Computed values

According to DFT (r2SCAN), HfMnCo₄ (F4̄3m) has a V/N of 12.8 A^3/atom.